Computed values

r²SCAN gives gamma-MoC [P-6m2] a resistivity times mean free path, ρλ (along c) of 20.10 10⁻¹⁶ Ω m².